Calculations on tetragonal vanadium cobalt silicide V6CoSi7 in P4/mmm with DFT (r2SCAN) yield a density of states within about 0.4 eV of the Fermi level of 0.701 states/eV per atom.